Computed values

Ta5GaB2 in Fmmm, neutral Ga-on-Ta antisite (14-fold site), 32-atom cell, from the pure elements
functional: r2SCAN
E_form: 1.3 eV

CdZn3SnO6 in R3m, Sn_Zn[0] (site 2 of 3), vs. pure elements, 33 atoms/cell
functional: vdW-DF-cx
remark: doubtful: it includes the strain energy of another functional's geometry
E_form: -0.5 eV

CdZn4S5 in Cm, H_i[0], vs. pure elements, 30 atoms/cell
functional: HSE06
remark: doubtful: it includes the strain energy of another functional's geometry
E_form: 2.6 eV

yttrium aluminium monoclinic (Y4Al2O9) in P21/c, Va_Al[0] (site 2 of 2), vs. pure elements, 60 atoms/cell
functional: r2SCAN+D3(BJ)
E_form: 12.6 eV

Ag3Al5 in P2/m, Va_Ag[0] (next to 6 Ag and 6 Al), silver-rich, 32 atoms/cell
functional: r2SCAN+rVV10
E_form: 0.7 eV

Ta3Ni in Pm-3n, N_i[0], nickel-rich, 32 atoms/cell
functional: HSE06
remark: doubtful: it includes the strain energy of another functional's geometry
E_form: -0.6 eV

Ga2AlN3 in P-4m2, Va_Ga[0] (site 1 of 3), vs. pure elements, 48 atoms/cell
functional: PBEsol
remark: doubtful: the cell, or its vacuum, may be too small for this result
E_form: 6.8 eV

GaAl2P2As in Cm, Ga_i[0], vs. pure elements, 36 atoms/cell
functional: r2SCAN
E_form: 3.8 eV

molybdenum trichloride oxide (MoOCl3) in C2, Va_O[0], vs. pure elements, 30 atoms/cell
functional: r2SCAN+rVV10
E_form: 3.5 eV

LaNi3Zn2 in P6/mmm, Va_La[0], vs. pure elements, 36 atoms/cell
functional: PET-OMat-S (machine-learned potential)
E_form: 1.8 eV

BaZnAl3 in I4mm, Al_i[0], vs. pure elements, 45 atoms/cell
functional: r2SCAN+SOC
E_form: 1.4 eV

Pd12In3Sn in P4/mmm, Va_In[0] (site 1 of 2), vs. pure elements, 32 atoms/cell
functional: r2SCAN
E_form: 3.4 eV

Hf5VC2N4 in P3m1, Va_C[0] (next to 3 Hf and 3 V), vs. pure elements, 48 atoms/cell
functional: SevenNet-0 (machine-learned potential)
E_form: 1.1 eV

MgSc2ZrO in P4/mmm, Va_Zr[0], vs. pure elements, 40 atoms/cell
functional: HSE06
remark: doubtful: it includes the strain energy of another functional's geometry
E_form: 1.2 eV

InGa2AlSb4 in P-4m2, In_Al[0], vs. pure elements, 32 atoms/cell
functional: MACE-MPA-0+D3(BJ) (machine-learned potential)
E_form: 0.1 eV

SrScCuTe3 in P21/m, neutral Sr vacancy, 24-atom cell, from the pure elements
functional: SevenNet-0 (machine-learned potential)
E_form: 3.4 eV

Pb2SnSeTe2 in P1, Sn_Te[0] (site 1 of 4), vs. pure elements, 24 atoms/cell
functional: PET-OMat-S (machine-learned potential)
E_form: 1.7 eV

HfTi2Ni2Si3 in Pm, Va_Ni[0] (3-fold site), vs. pure elements, 32 atoms/cell
functional: r2SCAN
E_form: 1.1 eV

CdHg2S2Se in C2, neutral Cu interstitial, 24-atom cell, from the pure elements
functional: HSE06+D3(BJ)
remark: doubtful: it includes the strain energy of another functional's geometry
E_form: 1.2 eV

Mo3SnS5Se3 in P3m1, Sn_S[0] (site 1 of 5), vs. pure elements, 36 atoms/cell
functional: rVV10
E_form: 2.7 eV

TiRhCuSn in F-43m, Va_Cu[0], vs. pure elements, 32 atoms/cell
functional: HSE06
remark: doubtful: it includes the strain energy of another functional's geometry
E_form: 0.0 eV

SrCoSi in P4/nmm, Va_Si[0], vs. pure elements, 24 atoms/cell
functional: PBEsol
E_form: 3.4 eV

Ba2ZnSi3 in Fmmm, Va_Si[0] (site 2 of 2), vs. pure elements, 24 atoms/cell
functional: OFR2
remark: doubtful: it includes the strain energy of another functional's geometry
E_form: 1.9 eV

La8As3P3N in R-3m, neutral P vacancy, 30-atom cell, from the pure elements
functional: r2SCAN
E_form: 3.9 eV